Calculations on zirconium diselenide (space group R$\bar{3}$m, #166) with HSE06+D3 yield an electron effective mass m* of 0.42 m_e.

Calculations on Hf$_2$Pt$_2$GaBi (space group I$\bar{4}$2d, #122) with MS1 yield an electron effective mass m* of 0.70 m_e.

Calculations on Ti$_6$Ga$_2$O (space group Fm$\bar{3}$m, #225) with HSE yield an electron effective mass m* of 0.32 m_e.

Calculations on InAsS$_3$ (space group Immm, #71) with GGA-PBEsol (remark: doubtful: it relaxed to a cell whose proportions differ from the given one's by over 8%) yield an electron effective mass m* of 0.42 m_e.

With r2SCAN+D3(BJ), we obtain for a 2D sheet of sodium hexachlorozirconate (space group R$\bar{3}$, #148) (1L) (remark: doubtful) an electron effective mass m* of 2.68 m_e.

Calculations on Ba2SeS3 (space group P1) with TASK (remark: doubtful) yield an electron effective mass m* of 0.27 m_e.

With SCAN+rVV10, we obtain for CuSnSbSe$_3$ (space group P2$_1$/m, #11) an electron effective mass m* of 0.22 m_e.

Calculations on a 2D sheet of SbSeO (space group C2, #5) (thickness of 2 layers) with GGA-PBEsol yield an electron effective mass m* of 0.54 m_e.